Computed values

HSE06 ΔSCF on r2SCAN+rVV10 geometries predicts that an O atom (in C9H21O3Ti; bonded to C and Ti; accepting an H bond from O; one of 3 alike) of the adsorbed product of the step O-H* + Ti(OiPr)4 → O-Ti(OiPr)3* + iPrOH on hydroxylated α-Al2O3(0001), with 15.3 bridging OH per nm² (coverage 0.73 per nm²) (remark: not checked against measurements; the product may have lower forms) has a core-level O 1s binding-energy shift (relative to O bonded to C and Ti in gaseous Ti(OiPr)4) of -1.69 eV.

PBE0-D3(BJ)/SMD//B3LYP-D4 gives the transformation of NH3 plus SiF(NH2)2(NHSiH3) into SiH3(NH2) plus SiF(NH2)3 under aqueous conditions (undissociated molecules at 1 mol/L in pure water, no explicit solvent) (remark: checked against only a few measurements) a Gibbs energy of reaction at 25 °C of 8.9 kJ/mol.

DD-PBE0 gives N on O's site in amorphous In-Ga-Zn oxide (In:Ga:Zn = 3:1:2) (at an O site originally bonded to In at 2.07 Å, In at 2.13 Å, In at 2.15 Å) (remark: a learned potential made the glass; not checked against measurements, and a related check on crystals missed; a single hole may be bound too weakly; one site in one model) a transition level below conduction band (0/-1) of -0.07 eV and a transition level above valence band (0/-1) of 3.17 eV.

transition-state theory on optB88-vdW//r2SCAN+rVV10 gives HfI4 adsorbed on Ru (0001), bare (1.01 nm² cell) (remark: not checked against measurements) a Arrhenius activation energy of molecular desorption (250 °C) of 4.57 eV, a log10 of the rate constant of molecular desorption in s⁻¹ (150 °C) of -36.9, a log10 of the rate constant of molecular desorption in s⁻¹ (250 °C) of -26.5, a log10 of the rate constant of molecular desorption in s⁻¹ (350 °C) of -19.4 and a log10 of the rate constant of molecular desorption in s⁻¹ (450 °C) of -14.3.

PBEsol on r2SCAN geometries gives W migration by the vacancy mechanism in Mo2C (Pbcn) (on Mo's site, paired with a vacancy of Mo, axes a < c < b) (remark: the same calculation in r2SCAN missed its lab check) an activation energy of diffusion at a fixed vacancy concentration of 2.77 eV.

BEEF-vdW on rescaled rev-vdW-DF2 geometries predicts that interstitial boron just below the aluminum-terminated (100) surface of RuAl (1.4 B atoms/nm², most stable site 2.15 to 4.3 Å deep) (remark: the same calculation in rev-vdW-DF2 missed its lab check on pure metals) has an absorption energy (B taken from gaseous BH3 minus 3/2 H2, negative if exothermic) of 0.08 eV and an energy relative to B on the surface of -0.66 eV.

RPBE-D3//r2SCAN+rVV10 predicts that AlCl3 on clean tetragonal SrTiO3(001) with an outermost SrO layer (coverage 0.83 per nm², intact) (remark: not checked against measurements; the real surface's reconstruction is left out) has an adsorption energy (against half a free Al2Cl6 molecule) of -3.60 eV.

ωB97M-V//PBE0-D3(BJ) gives the gas-phase reaction SiCpH3 → SiH3 + Cp (remark: not checked against measurements) a bond dissociation enthalpy at 298 K of 300.6 kJ/mol, a Gibbs energy of reaction at 298 K and 1 bar of 248 kJ/mol, a Gibbs energy of reaction at 500 K and 1 bar of 213 kJ/mol and a Gibbs energy of reaction at 700 K and 1 bar of 179 kJ/mol.

HSE06 predicts that a nearest-neighbor V_C–V_C pair in 3C-SiC (F-43m, no. 216) (in its lowest form at each charge) (remark: not checked against measurements) has a lowest principal value of the elastic dipole (positive if it expands the crystal) (charge +2, Fermi level at the valence band top) of -19.9 eV, a middle principal value of the elastic dipole (positive if it expands the crystal) (charge +2, Fermi level at the valence band top) of -9.0 eV and a highest principal value of the elastic dipole (positive if it expands the crystal) (charge +2, Fermi level at the valence band top) of 17.8 eV.

r2SCAN gives a nearest-neighbor Te_Si–C_i pair in diamond cubic Si (Fd-3m, no. 227) (charge +2, C1 symmetry, local vibrational mode: the highest of 5, mainly a stretch of Si-C) a share of the mode's kinetic energy (on the defect's C) of 0.75, a share of the mode's kinetic energy (on a Si 1.80 Å from the defect's C) of 0.21, a share of the mode's kinetic energy (on a Si 1.91 Å from the defect's C) of 0.03 and an angle of the motion from a ⟨110⟩ direction (for the defect's C) of 20 degrees.

r2SCAN-D4/SMD//B3LYP-D4 with 12 explicit outer waters predicts that the reaction [La(H2O)9]³⁺ + C2H3O2⁻ ⇌ [La(C2H3O2)(H2O)8]²⁺ + H2O in aqueous solution (ligand, in any protonation state: acetate) (remark: the same calculation in ωB97M-V/SMD missed its lab check; the method's mean absolute error on like measurements is 1.9 log units) has a log10 of the binding constant at 25 °C of 1.8.

HSE06 ΔSCF gives an N atom (bonded to 1 H at 1.01 Å and 3 Ga at 1.96 to 1.97 Å; bonded to the added H; 1.3 Å into the GaN from the interface at the N face (000-1) of GaN) at interstitial H (charge +1; 2.3 Å into the GaN from the interface at the N face (000-1) of GaN) in a stack of Al2O3 on (0001) GaN (remark: atoms' shifts narrowly missed their lab check; one small model of the interface; the glass has partly ordered) a core-level N 1s binding-energy shift (relative to the same atom without the defect) of 1.16 eV.

r2SCAN+rVV10 gives the etch step *NbCl + *Cl → NbCl2(g) (the Nb is an adatom, and takes Cl from the terrace) on Nb(110) bearing 3.3 terrace Cl per nm² (1.23 nm² cell) (remark: not checked against measurements) a reaction energy (to the adsorbed products, before desorption) of 0.28 eV and a reaction energy (to the adsorbed product in its lowest form found) of 0.11 eV.

r2SCAN+rVV10 predicts that a free-standing (10-10) film of 3 cation layers cut from hexagonal (P-3m1) La2O3 (indexed on a 3.9 × 3.9 × 6.1 Å cell, bare) (remark: not checked against measurements) has a surface stress along the cell's 3.93 Å edge (positive if tensile) of 3.14 N/m, a surface stress perpendicular to the cell's 3.93 Å edge (positive if tensile) of -1.09 N/m and a magnitude of the shear surface stress along the cell's 3.93 Å edge of 0.37 N/m.

r2SCAN+rVV10 gives the reaction HF(g) → HF(surface, split or whole) on anatase TiO2(101) with 3.4 HF per nm² adsorbed on the clean surface (1.16 nm² cell) (remark: not checked against measurements; a rebuilt layer, which a real surface needn't reach) a mean reaction energy (from zero up to this coverage) of -1.37 eV and a mean reaction energy (from 2.6 per nm² up to this coverage) of -1.40 eV.

LAK predicts that V_O in a TaN(001)/m-HfO2(001)/TaN(001) stack (4.4 Å from the electrode's outer plane at interface 1, in the monoclinic HfO2, at a site bonded to 3 Hf, 7.5×10¹³ per cm²) (remark: one site in one model; not checked against measurements) has a formation energy at the electrode's Fermi level (against O2 molecules) of 6.67 eV, a scavenging energy to move this site's O into the electrode (negative if favourable) (between the electrode's inner atoms) of 4.54 eV, a scavenging energy to move this site's O into the electrode (negative if favourable) (in a vacancy of N that the electrode already has) of 4.48 eV and an energy to move this site's O to the nearer interface (negative if favourable) of 0.44 eV.